inward diffusion of H at γ-TiAl(110) terminated by Al, indices of the four-atom cell, 1.5 H atoms/nm², from its most stable site up to 2.15 Å deep to that 2.15 to 5 Å deep, no tunneling by RPBE + harmonic transition-state theory on rescaled rev-vdW-DF2 geometries and vibrations (remark: not checked against measurements) => base-10 logarithm of the rate constant in s⁻¹ at 200 °C 7.4, base-10 logarithm of the rate constant in s⁻¹ at 300 °C 8.4, base-10 logarithm of the rate constant in s⁻¹ at 400 °C 9.0
inward diffusion of F at the Si-terminated IrSi(011) surface, axes b < a < c, the most weakly bound atom of an adsorbed layer of 5.1 F atoms/nm² (4 per cell), with the others left on the surface, from its most stable site up to 2.15 Å deep to that 2.15 to 4.3 Å deep by r²SCAN+rVV10 + harmonic transition-state theory on rescaled rev-vdW-DF2 geometries and vibrations (remark: not checked against measurements; a host atom moved far off its site; a whole plane shifted sideways, so it may depend on the slab's size) => base-10 logarithm of the rate constant in s⁻¹ at 200 °C -6.3, base-10 logarithm of the rate constant in s⁻¹ at 300 °C -3.0, base-10 logarithm of the rate constant in s⁻¹ at 400 °C -0.8